Computed values

EtOH adsorbed on bare Si(111), with adatoms and rest atoms (2×2), coverage 0.65 per nm², intact by r²SCAN+rVV10 -> shortest O-Si bond length between adsorbate and surface 2.00 Å, largest change in carbon-oxygen bond length on adsorption 0.057 Å, largest change in oxygen-hydrogen bond length on adsorption 0.010 Å
H2O adsorbed on Si-terminated MnP-type RhSi(011) (axes b < a < c) precovered with 12.6 Si per nm², 1.58 nm² cell by rev-vdW-DF2 (remark: the surface itself rearranges; the layer rearranges into a higher form than its reference, and a lower one may exist; the search may have missed a lower arrangement of the layer) -> minimum adsorbate–surface O–Si distance 1.93 Å, longest intra-adsorbate O-H bond length 1.01 Å